First-principles data

hydroxylated m-HfO₂(-111) with terminal and bridging OH coverages of 2.3 and 2.3 nm⁻², surface Hf atom (bonded to 6 O, and to Ru of the adsorbate; 1.9 Å below the adsorbate-free surface's top heavy atom) beside the adsorbed product of the step O-H* + RuCp2 → O-Ru(C5H5)* + CpH, adsorbate coverage of 0.76 per nm² by HSE06 ΔSCF on r2SCAN+rVV10 geometries (remark: its lab check passed, but had no case like this; its calibration, in a metal, may not carry over; the product may have lower forms; less sure for a transition metal in a compound) -> core-level Hf 4f7/2 binding energy (from the vacuum level of the adsorbate-free surface, calibrated to one measured line) 21.02 eV